Calculated properties

DFT (PBEsol) gives MnRu2Bi (Fm-3m) (on the lattice of MnRu2Sb) a near-Fermi-level density of states (DOS, window half-width ≈ 0.2 eV) of 0.700 states/eV per atom, a mean Fermi velocity ⟨v_F⟩ of 2.817 10⁵ m/s, a spin polarization around the Fermi energy of 93.05 % and a highest spin magnetic moment among all atomic sites of 3.473 Bohr magnetons.
r2SCAN meta-GGA predicts that CaHgNi4 (F-43m, No. 216) (remark: doubtful: the cells may be in different spin or electronic states, so their differences needn't come from the stated change) has a near-Fermi-level density of states (DOS, window half-width ≈ 0.2 eV) of 0.934 states/eV per atom.
DFT (PBEsol) gives HfZn3 (Pm-3m, No. 221) a near-Fermi-level density of states (DOS, window half-width ≈ 0.2 eV) of 0.594 states/eV per atom, a mean Fermi velocity ⟨v_F⟩ of 4.925 10⁵ m/s, a Hill shear modulus of 49.57 GPa, an E_VRH of 129.9 GPa, a second-order elastic constant C11 of 145.2 GPa and a second-order elastic constant C12 of 98.85 GPa.
r2SCAN+rVV10 predicts that Si2S3 (R-3m) has a near-Fermi-level density of states (DOS, window half-width ≈ 0.2 eV) of 0.167 states/eV per atom.
r2SCAN meta-GGA gives Pt2AuHg3 (P4/mmm) (at 3 GPa) a near-Fermi-level density of states (DOS, window half-width ≈ 0.2 eV) of 0.293 states/eV per atom.
r2SCAN+SOC gives Ta2W4Nb (R-3m, No. 166) (remark: doubtful: the average over energy may be far from the value at the Fermi level itself, and can even change the other way) a near-Fermi-level density of states (DOS, window half-width ≈ 0.2 eV) of 0.602 states/eV per atom.
MS2 predicts that NbHfC (P3m1, No. 156) has a near-Fermi-level density of states (DOS, window half-width ≈ 0.2 eV) of 0.972 states/eV per atom and a mean Fermi velocity ⟨v_F⟩ of 2.873 10⁵ m/s.
rMGGAC gives MgZrIrNi (F-43m, No. 216) a near-Fermi-level density of states (DOS, window half-width ≈ 0.2 eV) of 0.629 states/eV per atom and a mean Fermi velocity ⟨v_F⟩ of 4.519 10⁵ m/s.
r2SCAN meta-GGA predicts that SrCd2Sn2 (I4/mmm, No. 139) (in the SrCd2Ge2 lattice) has a near-Fermi-level density of states (DOS, window half-width ≈ 0.2 eV) of 0.311 states/eV per atom, a direction-averaged Drude plasma frequency of 4.269 eV, a basal-plane Drude plasma energy ħω_p of 4.236 eV, a c-axis unscreened plasma energy of 4.333 eV, a direction-averaged ρλ of 20.82 10⁻¹⁶ Ω m² and a resistivity–mean free path product in the basal plane of 22.70 10⁻¹⁶ Ω m².
r2SCAN meta-GGA gives BaCaPd (P2_1/m, No. 11) (in the BaCaNi lattice) a near-Fermi-level density of states (DOS, window half-width ≈ 0.2 eV) of 0.452 states/eV per atom.
PBEsol+SOC gives BaIn2Ga2 (I4/mmm, No. 139) a near-Fermi-level density of states (DOS, window half-width ≈ 0.2 eV) of 0.259 states/eV per atom.
r2SCAN meta-GGA predicts that Ni2CuAl5 (Pm, No. 6) has a near-Fermi-level density of states (DOS, window half-width ≈ 0.2 eV) of 0.352 states/eV per atom.
DFT (PBEsol) predicts that HfV3CN3 (Amm2) (on the lattice of HfNb3CN3) has a near-Fermi-level density of states (DOS, window half-width ≈ 0.2 eV) of 0.495 states/eV per atom.
HISS predicts that TiMo5 (C2/m, No. 12) has a near-Fermi-level density of states (DOS, window half-width ≈ 0.2 eV) of 0.412 states/eV per atom.
vdW-DF predicts that La2YSnN (P4/mmm) has a near-Fermi-level density of states (DOS, window half-width ≈ 0.2 eV) of 0.795 states/eV per atom.
r2SCAN meta-GGA gives aluminium telluride (Al2Te3) (R-3m, No. 166) a near-Fermi-level density of states (DOS, window half-width ≈ 0.2 eV) of 0.191 states/eV per atom.
N12 predicts that scandium antimonide (ScSb) (P6_3/mmc, No. 194) (at 2 GPa) has a near-Fermi-level density of states (DOS, window half-width ≈ 0.2 eV) of 0.275 states/eV per atom and a mean Fermi velocity ⟨v_F⟩ of 5.347 10⁵ m/s.
optB86b-vdW predicts that A15 Fe (Pm-3n) (+1.2% biaxial strain in the (001) plane) has a near-Fermi-level density of states (DOS, window half-width ≈ 0.2 eV) of 1.172 states/eV per atom, a spin polarization around the Fermi energy of -17.01 % and a highest spin magnetic moment among all atomic sites of 2.364 Bohr magnetons. Experimentally, unstrained Fe (γ, Fm-3m) has an ordered moment of 0.7 μB (for Fe, neutron diffraction).
HSE12s predicts that TaRhPt (P6_3/mmc, No. 194) has a near-Fermi-level density of states (DOS, window half-width ≈ 0.2 eV) of 0.285 states/eV per atom, a Hill shear modulus of 83.67 GPa, an E_VRH of 228.5 GPa, a second-order elastic constant C11 of 437.6 GPa, a second-order elastic constant C12 of 248.6 GPa and a second-order elastic constant C13 of 180.5 GPa.
optB88-vdW gives HfAg5 (P4/mmm, No. 123) (+1% biaxial strain parallel to (001)) a near-Fermi-level density of states (DOS, window half-width ≈ 0.2 eV) of 0.572 states/eV per atom and an average in-plane normal stress (+ tensile, − compressive) of 0.775 GPa.
PBEsol+SOC predicts that Lu2RhNi3 (R-3m) has a near-Fermi-level density of states (DOS, window half-width ≈ 0.2 eV) of 0.937 states/eV per atom.
DFT (PBEsol) gives Ti2CSn (R-3m, No. 166) a near-Fermi-level density of states (DOS, window half-width ≈ 0.2 eV) of 0.587 states/eV per atom, a mean Fermi velocity ⟨v_F⟩ of 3.922 10⁵ m/s, a direction-averaged Drude plasma frequency of 4.454 eV, a basal-plane Drude plasma energy ħω_p of 4.864 eV, a c-axis unscreened plasma energy of 3.493 eV and a direction-averaged ρλ of 11.98 10⁻¹⁶ Ω m².
HSE06 hybrid DFT predicts that WTi2SiC4 (P3m1, No. 156) has a near-Fermi-level density of states (DOS, window half-width ≈ 0.2 eV) of 0.231 states/eV per atom.
r2SCAN meta-GGA gives AgCuZn4 (C2/m, No. 12) a near-Fermi-level density of states (DOS, window half-width ≈ 0.2 eV) of 0.201 states/eV per atom, a direction-averaged Drude plasma frequency of 8.835 eV and a direction-averaged ρλ of 9.268 10⁻¹⁶ Ω m².
DFT (PBEsol) predicts that LaAgMgGa4 (P4/mmm, No. 123) has a near-Fermi-level density of states (DOS, window half-width ≈ 0.2 eV) of 0.435 states/eV per atom, a Hill shear modulus of 38.03 GPa, an E_VRH of 95.84 GPa, a second-order elastic constant C11 of 114.3 GPa, a second-order elastic constant C12 of 26.13 GPa and a second-order elastic constant C13 of 45.59 GPa.
MS0 predicts that PtAgIn6 (P-6m2) has a near-Fermi-level density of states (DOS, window half-width ≈ 0.2 eV) of 0.431 states/eV per atom.
optB88-vdW predicts that gallium (Ga) (Cmcm, No. 63) has a near-Fermi-level density of states (DOS, window half-width ≈ 0.2 eV) of 0.413 states/eV per atom and a mean Fermi velocity ⟨v_F⟩ of 12.76 10⁵ m/s.
DFT-LDA gives IrIn2 (Fm-3m, No. 225) a near-Fermi-level density of states (DOS, window half-width ≈ 0.2 eV) of 0.491 states/eV per atom and a mean Fermi velocity ⟨v_F⟩ of 8.215 10⁵ m/s.
DFT-LDA predicts that Ti6O (P-31m, No. 162) (+3.6% [0001] uniaxial strain, lateral dimensions fixed) has a near-Fermi-level density of states (DOS, window half-width ≈ 0.2 eV) of 0.820 states/eV per atom, an E_strained − E_unstrained of 15.95 meV/atom and a σ (uniaxial, tension positive) of 9.319 GPa.
MS0 gives SrZrAu2 (P4/mmm, No. 123) a near-Fermi-level density of states (DOS, window half-width ≈ 0.2 eV) of 0.717 states/eV per atom and a mean Fermi velocity ⟨v_F⟩ of 3.996 10⁵ m/s.
r2SCAN meta-GGA predicts that BaPt2As (I-42d, No. 122) (at 1.5 GPa) has a near-Fermi-level density of states (DOS, window half-width ≈ 0.2 eV) of 0.267 states/eV per atom.
DFT (PBEsol) predicts that Ta3Tl (P4/mmm, No. 123) has a near-Fermi-level density of states (DOS, window half-width ≈ 0.2 eV) of 0.516 states/eV per atom and a mean Fermi velocity ⟨v_F⟩ of 3.789 10⁵ m/s.